Computed values

compound & symmetry & case & theory & remark & result \\
\hline
interstitial H near the Ge(001)/Al$_{2}$O$_{3}$ interface & - & 0.9 Å into the amorphous Al2O3 from interface 1, the upper (001) face of Ge against Al2O3, bonded to 1 O at charge +1, bonded to 1 O at charge -1 & HISS & one site in one model; includes a wider rearrangement of the stack; the H stays a proton, with its electrons on the stack's own atoms; the same calculation in HSE06 missed its lab check & transition level above valence band of Ge (+1/-1) 0.34 eV \\
adsorbate-free Si(100) with tilted dimers in a p(2×2) arrangement & - & band of the C-C stretch of CH3 bonded to C (mixed with the rock of CH3 bonded to C; the highest in wavenumber of 3 such; 3 modes per cell) at the reacting site after the step Hf(NEtMe)4 → Hf(NEtMe)3* + NEtMe*, supercell cross-section 1.2 nm² & r2SCAN+rVV10 & the product may have lower forms & harmonic wavenumber of the band's lowest mode 1048 cm-1; harmonic wavenumber of the band's highest mode 1078 cm-1; harmonic wavenumber (as seen by a field normal to the surface) 1065 cm-1; harmonic wavenumber (as seen by a field parallel to the surface) 1056 cm-1 \\
gaseous Ga(OEt)2 & - & name: diethoxogallium & binary-encounter-Bethe (BEB) theory on G0W0 levels//ωB97X-D3(BJ) & not checked against measurements & electron energy at the peak of the ionization cross section 80 eV \\
4H-SiC & P6$_{3}$mc & P substitutional on C complexed with a C-site vacancy (P$_\text{C}$–V$_\text{C}$), hh configuration (hexagonal C site + hexagonal C site), total magnetic moment 1 μB for q = 0 and 0 μB for q = -1 & DD-r2SCAN & one charge is never the lowest (negative U) & mass-weighted displacement ΔQ between the charge states (0/-1) 2.76 amu^½ Å; largest displacement of an atom between the charge states (0/-1) 0.46 Å \\